r2SCAN gives MgHg2Be2Te5 in R3m, rhombohedral a formation energy per atom of -0.4 eV atom⁻¹.